With r2SCAN-D4/SMD//B3LYP-D4, we obtain for hydrolytic Zr–N bond cleavage with H3O⁺ in acidic aqueous solution (oxidised zirconium nitride surface modelled as a Zr(OH)3-NH2 cluster) (3 further explicit waters, etchant at 1 mol/L, hydrolysis) (remark: this method missed its lab check; the change with temperature is unreliable; the metal has fewer neighbors than in many solids, so may react far more easily than its film; the metal may hold too few waters; ωB97M-V's barriers on metals are below measured ones) a log10 of the pseudo-first-order Eyring rate constant per bond in s⁻¹ at 80 °C and 1 mol/L etchant of 5.5 and a log10 of the pseudo-first-order Eyring rate constant per bond in s⁻¹ at 160 °C and 1 mol/L etchant of 6.9.

Calculations on the aqueous cleavage of the Si-Ge bond of SiH(OH)2-GeH3 (a cluster model of SiGe) by water (3 further explicit waters, in pure water, associative path) with ωB97M-V/C-PCM//B3LYP-D4 (remark: this method missed its lab check; the change with temperature is unreliable; a lower path may exist; ωB97M-V's barriers for Ge and SiGe are far above those from measured etch rates) yield a log10 of the Eyring rate constant per bond (s⁻¹) in pure water at 80 °C of 0.0 and a log10 of the Eyring rate constant per bond (s⁻¹) in pure water at 160 °C of 0.8.

With ωB97M-V/C-PCM//B3LYP-D4, we obtain for the neutral aqueous hydrolysis of Si(OH)F2-F at the Si–F bond (3 further explicit waters, in pure water, associative path) (remark: this method missed its lab check; the change with temperature is unreliable) a log10 of the Eyring rate constant per bond (s⁻¹) in pure water at 80 °C of 5.2 and a log10 of the Eyring rate constant per bond (s⁻¹) in pure water at 160 °C of 5.2.

Calculations on the aqueous cleavage of the Si-O bond of SiF2-O in the ring SiF2O(SiH2O)3 (a cluster model of SiO2) by HF2⁻ (3 further explicit waters, etchant at 1 mol/L, associative path) with PBE0-D3(BJ)/SMD//B3LYP-D4 (remark: this method missed its lab check; the change with temperature is unreliable) yield a log10 of the pseudo-first-order Eyring rate constant per bond in s⁻¹ at 80 °C and 1 mol/L etchant of 6.3.

With ωB97M-V/C-PCM//B3LYP-D4, we obtain for the Si(SiH3)(SnH3)(OH)-SiH3/OH⁻ etch reaction (SiGeSn cluster model, Si-Si bond breaking, aqueous) (3 further explicit waters, etchant at 1 mol/L, associative path) (remark: this method missed its lab check; the change with temperature is unreliable) a log10 of the pseudo-first-order Eyring rate constant per bond in s⁻¹ at 80 °C and 1 mol/L etchant of 5.1.

With r2SCAN-D4/SMD//B3LYP-D4, we obtain for the cleavage of the Si–N bond of the silicon nitride cluster model Si(NH2)3-NHSiH3 by NH3 in aqueous solution (3 further explicit waters, etchant at 1 mol/L, associative path) (remark: this method missed its lab check; the change with temperature is unreliable; ωB97M-V's Si-N barriers are far below those from measured etch rates) a log10 of the pseudo-first-order Eyring rate constant per bond in s⁻¹ at 80 °C and 1 mol/L etchant of -3.0.

Calculations on the aqueous cleavage of the Si-C bond of Si(OH)3-CH3 (a cluster model of a low-k organosilicate) by NH2O⁻ (3 further explicit waters, etchant at 1 mol/L, associative path) with r2SCAN-D4/SMD//B3LYP-D4 (remark: this method missed its lab check; the change with temperature is unreliable; B3LYP-D4 and ωB97M-V disagree, so the saddle may be misplaced) yield a log10 of the pseudo-first-order Eyring rate constant per bond in s⁻¹ at 80 °C and 1 mol/L etchant of -7.5.

Calculations on the aqueous cleavage of the Si-Ge bond of Si(GeH3)(OH)2-GeH3 (a cluster model of SiGe) by water (helped by H3PO4) (3 further explicit waters, etchant at 1 mol/L, associative path) with ωB97M-V/C-PCM//B3LYP-D4 (remark: this method missed its lab check; the change with temperature is unreliable; ωB97M-V's barriers for Ge and SiGe are far above those from measured etch rates) yield a log10 of the pseudo-first-order Eyring rate constant per bond in s⁻¹ at 80 °C and 1 mol/L etchant of -1.1 and a log10 of the pseudo-first-order Eyring rate constant per bond in s⁻¹ at 160 °C and 1 mol/L etchant of -0.6.

With LC-ωPBE-D3(BJ)/SMD//B3LYP-D4, we obtain for the splitting of the Ge–H bond in Ge(GeH3)3–H (a cluster mimicking Ge) on reaction with HF under aqueous conditions (3 further explicit waters, etchant at 1 mol/L, direct path with no adduct) (remark: this method missed its lab check; the change with temperature is unreliable; ωB97M-V's barriers for Ge and SiGe are far above those from measured etch rates) a log10 of the pseudo-first-order Eyring rate constant per bond in s⁻¹ at 80 °C and 1 mol/L etchant of -10.7.

Calculations on the cleavage of the Si–O bond by aqueous HF2⁻ in the Si(OH)3-OSiH3 cluster model of SiO2 (no further explicit waters, etchant at 1 mol/L, associative path) with DLPNO-CCSD(T)/CBS//B3LYP-D4 plus ωB97M-V/SMD solvation (remark: this method missed its lab check; the change with temperature is unreliable; with so few waters the separated reactants lie too high, so the etchant seems too reactive) yield a log10 of the pseudo-first-order Eyring rate constant per bond in s⁻¹ at 80 °C and 1 mol/L etchant of 7.4.

With LC-ωPBE-D3(BJ)/SMD//B3LYP-D4, we obtain for the aqueous cleavage of the Si-O bond of SiF3-OSO2OH (a cluster model of SiO2 in sulfuric acid) by water (3 further explicit waters, in pure water, associative path) (remark: this method missed its lab check; the change with temperature is unreliable) a log10 of the Eyring rate constant per bond (s⁻¹) in pure water at 80 °C of 9.9 and a log10 of the Eyring rate constant per bond (s⁻¹) in pure water at 160 °C of 10.4.

With LC-ωPBE-D3(BJ)/SMD//B3LYP-D4, we obtain for the aqueous cleavage of the Si-Si bond of SiH3-SiH3 (a cluster model of silicon) by HF (3 further explicit waters, etchant at 1 mol/L, associative path) (remark: this method missed its lab check; the change with temperature is unreliable) a log10 of the pseudo-first-order Eyring rate constant per bond in s⁻¹ at 80 °C and 1 mol/L etchant of -6.2.

Calculations on the aqueous cleavage of the Sn-O bond of Sn(OH)3-OIn(OH)2(H2O) (a cluster model of an oxide of In, Ga, Zn or Sn, such as IGZO or ITO) by OH⁻ (3 further explicit waters, etchant at 1 mol/L, hydrolysis) with PBE0-D3(BJ)/SMD//B3LYP-D4 (remark: this method missed its lab check; the change with temperature is unreliable; the metal has fewer neighbors than in many solids, so may react far more easily than its film; the metal may hold too few waters; ωB97M-V's barriers on metals are below measured ones; forms with a further bridge, which can be much lower, were left out) yield a log10 of the pseudo-first-order Eyring rate constant per bond in s⁻¹ at 80 °C and 1 mol/L etchant of 7.2.

With LC-ωPBE-D3(BJ)/SMD//B3LYP-D4, we obtain for the aqueous-phase hydrolysis of the Si-O linkage by H3O⁺ in the Si(OH)3-OSi(OH)3 cluster representing SiO2 (2 further explicit waters, etchant at 1 mol/L, associative path) (remark: this method missed its lab check; the change with temperature is unreliable; probably too high, as the hydronium must stay beside the bond) a log10 of the pseudo-first-order Eyring rate constant per bond in s⁻¹ at 80 °C and 1 mol/L etchant of -1.5 and a log10 of the pseudo-first-order Eyring rate constant per bond in s⁻¹ at 160 °C and 1 mol/L etchant of -0.5.

With ωB97M-V/C-PCM//B3LYP-D4, we obtain for the oxidative attack of aqueous H2O2 on the Si–C bond of the Si(OSiH3)3-CH3 cluster used to model a low-κ organosilicate (3 further explicit waters, etchant at 1 mol/L, multistep oxidation) (remark: this method missed its lab check; the change with temperature is unreliable; probably too high, as this functional overestimates saddles with a long O-O bond) a log10 of the pseudo-first-order Eyring rate constant per bond in s⁻¹ at 80 °C and 1 mol/L etchant of -15.4.

With ωB97M-V/C-PCM//B3LYP-D4, we obtain for Si–Si bond breaking by F⁻ attack on SiHF2-SiH3 in water (cluster model for Si) (3 further explicit waters, etchant at 1 mol/L, associative path) (remark: this method missed its lab check; the change with temperature is unreliable) a log10 of the pseudo-first-order Eyring rate constant per bond in s⁻¹ at 80 °C and 1 mol/L etchant of 3.4.

Calculations on the oxidative reaction of CH3C(O)OOH with the Si–Si linkage of the silicon model cluster Si(SiH3)3–SiH3 in aqueous medium (3 further explicit waters, etchant at 1 mol/L, one-step oxidation) with r2SCAN-D4/SMD//B3LYP-D4 (remark: this method missed its lab check; the change with temperature is unreliable) yield a log10 of the pseudo-first-order Eyring rate constant per bond in s⁻¹ at 80 °C and 1 mol/L etchant of 1.1.

Calculations on the aqueous oxidation of the Si-Si bond of Si(OSiH3)(SiH3)(OH)-SiH3 (a cluster model of silicon with oxygen) by peracetic acid (3 further explicit waters, etchant at 1 mol/L, multistep oxidation) with LC-ωPBE-D3(BJ)/SMD//B3LYP-D4 (remark: this method missed its lab check; the change with temperature is unreliable) yield a log10 of the pseudo-first-order Eyring rate constant per bond in s⁻¹ at 80 °C and 1 mol/L etchant of -3.0.

Calculations on the aqueous cleavage of the Si-O bond of Si(OH)3-OSi(OH)3 (a cluster model of SiO2) by HF2⁻ (3 further explicit waters, etchant at 1 mol/L, associative path) with LC-ωPBE-D3(BJ)/SMD//B3LYP-D4 (remark: this method missed its lab check; the change with temperature is unreliable) yield a log10 of the pseudo-first-order Eyring rate constant per bond in s⁻¹ at 80 °C and 1 mol/L etchant of 4.3.

Calculations on HF-mediated hydrolytic cleavage of the Si–Cl bond of SiCl3-Cl in water (3 further explicit waters, etchant at 1 mol/L, associative path) with LC-ωPBE-D3(BJ)/SMD//B3LYP-D4 (remark: this method missed its lab check; the change with temperature is unreliable) yield a log10 of the pseudo-first-order Eyring rate constant per bond in s⁻¹ at 80 °C and 1 mol/L etchant of 2.3.

With r2SCAN-D4/SMD//B3LYP-D4, we obtain for the aqueous cleavage of the Si-N bond of Si(NHSiH3)3-NH2 (a cluster model of silicon nitride) by two HF (3 further explicit waters, etchant at 1 mol/L, its parts already together, associative path) (remark: this method missed its lab check; the change with temperature is unreliable; ωB97M-V's Si-N barriers are far below those from measured etch rates) a decadic logarithm of the Eyring–Polanyi rate per bond in s⁻¹ at 80 °C with the pre-formed etchant complex at 1 mol dm⁻³ of 9.2.

Calculations on ethylenediamine-promoted Si–O bond hydrolysis of the SiO2 cluster model Si(OH)3-OSi(OH)3 in water (3 further explicit waters, etchant at 1 mol/L, associative path) with PBE0-D3(BJ)/SMD//B3LYP-D4 (remark: this method missed its lab check; the change with temperature is unreliable) yield a log10 of the pseudo-first-order Eyring rate constant per bond in s⁻¹ at 80 °C and 1 mol/L etchant of 5.0.

Calculations on the Ge(OH)3-GeH3 + HF reaction in water (Ge-Ge cleavage, Ge cluster model) (3 further explicit waters, etchant at 1 mol/L, associative path) with LC-ωPBE-D3(BJ)/SMD//B3LYP-D4 (remark: this method missed its lab check; the change with temperature is unreliable; ωB97M-V's barriers for Ge and SiGe are far above those from measured etch rates) yield a log10 of the pseudo-first-order Eyring rate constant per bond in s⁻¹ at 80 °C and 1 mol/L etchant of -14.0.

Calculations on the aqueous cleavage of the Si-Si bond of SiH2(OH)-SiH2CH3 (a cluster model of carbon-doped silicon) by HF2⁻ (3 further explicit waters, etchant at 1 mol/L, associative path) with DLPNO-CCSD(T)/CBS//B3LYP-D4 plus ωB97M-V/SMD solvation (remark: this method missed its lab check; the change with temperature is unreliable) yield a log10 of the pseudo-first-order Eyring rate constant per bond in s⁻¹ at 80 °C and 1 mol/L etchant of -3.4.

With PBE0-D3(BJ)/SMD//B3LYP-D4, we obtain for the aqueous cleavage of the Si-N bond of Si(NH2)2F-NHSiH3 (a cluster model of silicon nitride) by water (helped by acetic acid) (3 further explicit waters, etchant at 1 mol/L, associative path) (remark: this method missed its lab check; the change with temperature is unreliable; probably overstates the barrier, as another protonated group would leave first; ωB97M-V's Si-N barriers are far below those from measured etch rates) a log10 of the pseudo-first-order Eyring rate constant per bond in s⁻¹ at 80 °C and 1 mol/L etchant of 7.0.

Calculations on the Si–C bond-breaking reaction of Si(OH)3-CH2SiH3 (a cluster modeling SiC or SiCO) with F⁻ in water (2 further explicit waters, etchant at 1 mol/L, associative path) with r2SCAN-D4/SMD//B3LYP-D4 (remark: this method missed its lab check; the change with temperature is unreliable) yield a log10 of the pseudo-first-order Eyring rate constant per bond in s⁻¹ at 80 °C and 1 mol/L etchant of -4.4.

With ωB97M-V/C-PCM//B3LYP-D4, we obtain for the aqueous cleavage of the Sn-O bond of Sn(OH)3-OSn(OH)3 (a cluster model of SnO2) by HBr (3 further explicit waters, etchant at 1 mol/L, its parts already together, a path on which the metal first binds the new group) (remark: this method missed its lab check; the change with temperature is unreliable; the metal has fewer neighbors than in many solids, so may react far more easily than its film; the metal may hold too few waters; ωB97M-V's barriers on metals are below measured ones; forms with a further bridge, which can be much lower, were left out) a decadic logarithm of the Eyring–Polanyi rate per bond in s⁻¹ at 80 °C with the pre-formed etchant complex at 1 mol dm⁻³ of 5.6.

Calculations on Si–O bond cleavage in the silicon oxynitride cluster model SiF3-OSi(NH2)3 by HF together with H3O⁺ in aqueous solution (3 further explicit waters, etchant at 1 mol/L, its parts already together, associative path) with PBE0-D3(BJ)/SMD//B3LYP-D4 (remark: this method missed its lab check; the change with temperature is unreliable) yield a decadic logarithm of the Eyring–Polanyi rate per bond in s⁻¹ at 80 °C with the pre-formed etchant complex at 1 mol dm⁻³ of 7.0.

With ωB97M-V/C-PCM//B3LYP-D4, we obtain for the aqueous cleavage of the Si-Si bond of Si(OSiH3)3-SiH3 (a cluster model of silicon under its native oxide) by F⁻ (3 further explicit waters, etchant at 1 mol/L, associative path) (remark: this method missed its lab check; the change with temperature is unreliable) a log10 of the pseudo-first-order Eyring rate constant per bond in s⁻¹ at 80 °C and 1 mol/L etchant of 1.9.

Calculations on the aqueous oxidation of the Si-C bond of Si(OH)3-CH3 (a cluster model of a low-k organosilicate) by HO2⁻ (3 further explicit waters, etchant at 1 mol/L, multistep oxidation) with PBE0-D3(BJ)/SMD//B3LYP-D4 (remark: this method missed its lab check; the change with temperature is unreliable) yield a log10 of the pseudo-first-order Eyring rate constant per bond in s⁻¹ at 80 °C and 1 mol/L etchant of -4.2.

With r2SCAN-D4/SMD//B3LYP-D4, we obtain for the aqueous cleavage of the Si-O bond of Si(CH3)(OH)2-OSiH3 (a cluster model of a low-k organosilicate) by F⁻ with NH4⁺ (3 further explicit waters, etchant at 1 mol/L, its parts already together, associative path) (remark: this method missed its lab check; the change with temperature is unreliable) a decadic logarithm of the Eyring–Polanyi rate per bond in s⁻¹ at 80 °C with the pre-formed etchant complex at 1 mol dm⁻³ of 2.5.

Calculations on the cleavage of the Si–N bond of the silicon nitride cluster model Si(NH2)2(OH)-NH2 by HF in aqueous solution (3 further explicit waters, etchant at 1 mol/L, associative path) with DLPNO-CCSD(T)/CBS//B3LYP-D4 plus ωB97M-V/SMD solvation (remark: this method missed its lab check; the change with temperature is unreliable; ωB97M-V's Si-N barriers are far below those from measured etch rates) yield a log10 of the pseudo-first-order Eyring rate constant per bond in s⁻¹ at 80 °C and 1 mol/L etchant of 9.3.